With r²SCAN+rVV10, we obtain for glassy La0.32Lu0.3Al0.2Hf0.18Ox (remark: a learned potential made the glass; this method failed its lab check; its conductivities tend to be low) a kAF (T = 600 K) of 0.833 W m-1 K-1.

With r2SCAN, we obtain for amorphous Ga95Zn5 oxide (remark: a learned potential made the glass) a static relative permittivity of 11.508.

Calculations on glassy In0.51Si0.29Zn0.15Ga0.05Ox with r²SCAN+rVV10 (remark: a learned potential made the glass) yield a mass density (ρ) of 5.287 g/cm³, a modulus of elasticity in tension of 102.034 GPa, a mean coordination of the cations of 4.902, an avg. bond length of 1.998 Å and a formation energy of -2.154 eV per atom.

With r²SCAN+rVV10, we obtain for glassy Ge–Te–S (24 at.% Ge, 26 at.% Te and 50 at.% S) (remark: a learned potential made the glass; this method failed its lab check; its conductivities tend to be low) an Allen-Feldman thermal conductivity at 300 K of 0.147 W m-1 K-1 and a thermal diffusivity D at T = 300 K of 0.121 mm²/s.